Simulation summary

- methylated amorphous SiO2 (a model of SiOCH), with 2.8 Si-CH3 and 1.4 OH per nm², reaction O-H* + Ru(PhEt)(Et-chd) → O-Ru(PhEt)(Et-chd·H)* (Ru(PhEt)(Et-chd) = (1-ethyl-1,4-cyclohexadiene)(ethylbenzene)ruthenium), 1.45 nm² cell: optB88-vdW//r²SCAN+rVV10 (remark: r2SCAN+rVV10 missed its lab check on barriers; a lower path may exist; one patch of a glass that a learned potential made; the slab may have a lower form) activation barrier (from the adsorbed state) 1.26 eV, transition-state energy (relative to the separated reactants) 0.12 eV